the gas-phase dissociative electron attachment e⁻ + HfCp2Cl2 → HfCp2Cl⁻ + Cl by PBE0-D3(BJ)//ωB97X-D3(BJ) (remark: not checked against measurements) → Eth (thermochemical, 0 K) 4.18 eV
gas-phase ion-pair formation e⁻ + SiCl3(NEtMe) → SiCl3⁻ + NEtMe⁺ (rearranged) + e⁻ by ωB97M-V//ωB97X-D3(BJ) (remark: not checked against measurements) → Eth (thermochemical, 0 K) 6.37 eV
gas-phase dissociative ionization e⁻ + Ti(MeCp)Cl3 → Ti(MeCp)Cl2 + Cl⁺ + 2 e⁻ by PBE0-D3(BJ)//ωB97X-D3(BJ) (remark: not checked against measurements) → Eth (thermochemical, 0 K) 16.56 eV
the gas-phase ion-pair formation e⁻ + W(CO)2(PH3) → W(CO)(PH3)⁻ + CO⁺ + e⁻ by PBE0-D3(BJ)//ωB97X-D3(BJ) (remark: not checked against measurements) → Eth (thermochemical, 0 K) 15.74 eV
the gas-phase dissociative electron attachment e⁻ + TaF5(NCMe) → TaF5⁻ + MeCN, NCMe: acetonitrile by ωB97M-V//ωB97X-D3(BJ) (remark: not checked against measurements) → Eth (thermochemical, 0 K) -0.21 eV
gas-phase dissociative electron attachment e⁻ + Sn(CH2tBu)Cl3 → Sn(CH2tBu)Cl2 + Cl⁻ by PBE0-D3(BJ)//ωB97X-D3(BJ) (remark: not checked against measurements) → Eth (thermochemical, 0 K) 0.17 eV
gas-phase dissociative electron attachment e⁻ + InH3(NMe3) → InH2(NMe3) + H⁻ by PBE0-D3(BJ)//ωB97X-D3(BJ) (remark: not checked against measurements) → Eth (thermochemical, 0 K) 2.47 eV
gas-phase dissociative electron attachment e⁻ + Al(OiPr) → Al⁻ + OiPr by ωB97M-V//ωB97X-D3(BJ) (remark: not checked against measurements) → Eth (thermochemical, 0 K) 4.82 eV
gas-phase dissociative electron attachment e⁻ + C3F8 → i-C3F7 + F⁻, parent molecule: octafluoropropane by B2GP-PLYP-D3(BJ)//ωB97X-D3(BJ) (remark: not checked against measurements) → Eth (thermochemical, 0 K) 1.53 eV
dissociative ionization of gas-phase SiH2I2 by electron impact to give SiHI2⁺ + H + 2e⁻ by CCSD(T)//ωB97X-D3(BJ) (remark: not checked against measurements) → Eth (thermochemical, 0 K) 11.03 eV
gas-phase dissociative ionization e⁻ + SnCpCl3 → SnCl3 + Cp⁺ + 2 e⁻ by ωB97M-V//ωB97X-D3(BJ) (remark: not checked against measurements) → Eth (thermochemical, 0 K) 10.51 eV
O atom elimination from RhO3 upon gas-phase electron capture to leave the RhO2⁻ anion by ωB97M-V//ωB97X-D3(BJ) (remark: not checked against measurements; the double hybrid and the other functionals disagree; spin-contaminated) → Eth (thermochemical, 0 K) 0.12 eV
gas-phase dissociative ionization e⁻ + tBuOH → OtBu + H⁺ + 2 e⁻, parent molecule: tert-butanol by PBE0-D3(BJ)//ωB97X-D3(BJ) → Eth (thermochemical, 0 K) 17.93 eV
gas-phase ion-pair formation e⁻ + Sn(dmamp) → Sn⁻ + dmamp⁺ (rearranged) + e⁻, dmamp: 1-dimethylamino-2-methyl-2-propoxo by PBE0-D3(BJ)//ωB97X-D3(BJ) (remark: not checked against measurements) → Eth (thermochemical, 0 K) 7.18 eV
dissociative ionization of gas-phase RhF6 by electron impact to give RhF5⁺ + F + 2e⁻ by B2GP-PLYP-D3(BJ)//ωB97X-D3(BJ) (remark: not checked against measurements) → Eth (thermochemical, 0 K) 14.75 eV
gas-phase dissociative electron attachment e⁻ + Ni(CO)3(CNMe) → Ni(CO)2(CNMe)⁻ + CO, CNMe: methyl isocyanide by B2GP-PLYP-D3(BJ)//ωB97X-D3(BJ) (remark: not checked against measurements) → Eth (thermochemical, 0 K) 1.14 eV
gas-phase dissociative ionization e⁻ + GaF3(thf) → GaF3⁺ + THF + 2 e⁻, thf: tetrahydrofuran by r2SCAN-D4//ωB97X-D3(BJ) (remark: not checked against measurements) → Eth (thermochemical, 0 K) 14.93 eV
process SO2(OH)(g) + e⁻ → SO(OH)(g) + O⁺(g) + 2e⁻ by B2GP-PLYP-D3(BJ)//ωB97X-D3(BJ) (remark: not checked against measurements) → Eth (thermochemical, 0 K) 17.33 eV
the gas-phase ion-pair formation e⁻ + Ru(CO)4(NH3) → Ru(CO)4⁻ + NH3⁺ + e⁻ by r2SCAN-D4//ωB97X-D3(BJ) (remark: not checked against measurements) → Eth (thermochemical, 0 K) 8.78 eV
formation of rearranged O2CH⁺ from Zn(O2CH) by electron impact in the gas phase (other products: Zn + 2e⁻) by PBE0-D3(BJ)//ωB97X-D3(BJ) (remark: not checked against measurements) → Eth (thermochemical, 0 K) 9.74 eV
dissociative ionization of gas-phase CH2Br2 by electron impact to give CH2Br⁺ + Br + 2e⁻ by ωB97M-V//ωB97X-D3(BJ) → Eth (thermochemical, 0 K) 11.25 eV
dissociative electron attachment to gas-phase WO2(NH2) yielding O⁻ and WO(NH2) by PBE0-D3(BJ)//ωB97X-D3(BJ) (remark: not checked against measurements) → Eth (thermochemical, 0 K) 5.95 eV
dissociative ionization of gas-phase TiF4(AsH3) by electron impact to give TiF3(AsH3)⁺ + F + 2e⁻ by ωB97M-V//ωB97X-D3(BJ) (remark: not checked against measurements) → Eth (thermochemical, 0 K) 12.87 eV
gas-phase dissociative ionization e⁻ + GeMe3(Me-amd) → GeMe2(Me-amd) + CH3⁺ + 2 e⁻, Me-amd: N,N'-dimethylacetamidinato by B2GP-PLYP-D3(BJ)//ωB97X-D3(BJ) (remark: not checked against measurements) → Eth (thermochemical, 0 K) 13.14 eV
gas-phase dissociative electron attachment e⁻ + Y(iPr-fmd) → Y + iPr-fmd⁻, iPr-fmd: N,N'-diisopropylformamidinato by PBE0-D3(BJ)//ωB97X-D3(BJ) (remark: not checked against measurements; an atom's spin-orbit lowering may be too small) → Eth (thermochemical, 0 K) 2.63 eV
gas-phase ion-pair formation e⁻ + Hdmae → (CH3)2NCHCH2OH⁺ + H⁻ + e⁻, parent molecule: 2-dimethylaminoethanol by B2GP-PLYP-D3(BJ)//ωB97X-D3(BJ) (remark: not checked against measurements) → Eth (thermochemical, 0 K) 8.58 eV
gas-phase dissociative ionization e⁻ + W(tBu)F5 → W(tBu)F4⁺ + F + 2 e⁻ by B2GP-PLYP-D3(BJ)//ωB97X-D3(BJ) (remark: not checked against measurements) → Eth (thermochemical, 0 K) 12.03 eV
Cl atom elimination from PtCl4 upon gas-phase electron capture to leave the PtCl3⁻ anion by CCSD(T)//ωB97X-D3(BJ) (remark: not checked against measurements) → Eth (thermochemical, 0 K) -2.54 eV
gas-phase ion-pair formation e⁻ + Ta(NtBu)(NH2)3 → Ta(NtBu)(NH2)2⁺ + NH2⁻ + e⁻ by PBE0-D3(BJ)//ωB97X-D3(BJ) (remark: not checked against measurements) → Eth (thermochemical, 0 K) 10.02 eV
process GaH2I(g) + e⁻ → GaH2(g) + I⁺(g) + 2e⁻ by CCSD(T)//ωB97X-D3(BJ) (remark: not checked against measurements) → Eth (thermochemical, 0 K) 13.51 eV
the gas-phase dissociative electron attachment e⁻ + CF3CF=CH2 → CF3CCH2 + F⁻, parent molecule: 2,3,3,3-tetrafluoropropene by PBE0-D3(BJ)//ωB97X-D3(BJ) (remark: not checked against measurements) → Eth (thermochemical, 0 K) 1.96 eV
gas-phase dissociative attachment (e + CoCl2(NH2) → NH2 + CoCl2⁻) by CCSD(T)//ωB97X-D3(BJ) (remark: not checked against measurements) → Eth (thermochemical, 0 K) -1.05 eV